Q: What does DFT (r2SCAN) give for La2NiRh3Sn4 (P-4m2)?
A: The crystallographic density D_x is 8.59 g/cc.

In the lab, CsV3(H2O)2(B2P4O16(OH)4) (phase not stated) shows a density of 3.161 g/cm³ (monoclinic, X-ray density).
Q: What does r2SCAN+U give for CsV3[BP2O8(OH)2]2·2H2O (#12)?
A: The crystallographic density D_x is 3.14 g/cc.

Q: What does DFT (r2SCAN) give for La5Ru2Ga (I4/mcm)?
A: The crystallographic density D_x is 7.24 g/cc.

Q: What does DFT (r2SCAN) give for Rb3Lu(PO4)2 (#164)?
A: The crystallographic density D_x is 4.63 g/cc.

Q: What does r2SCAN+rVV10 give for V2WSe2S4 (#156)?
A: The crystallographic density D_x is 5.48 g/cc.

Q: What does DFT (r2SCAN) give for La3Ni2Rh2Ge4 (Immm)?
A: The crystallographic density D_x is 7.80 g/cc.

In experiments on Pb3(AsO4)2 (phase not stated), the density is 7.8 g/cm³.
Task: estimate the DFT (r2SCAN) result for Pb3(AsO4)2 (#166).
Answer: crystallographic density D_x 7.92 g/cc

Q: What does DFT (r2SCAN) give for SrCaAu6 (#200) (remark: elastically unstable)?
A: The crystallographic density D_x is 12.8 g/cc.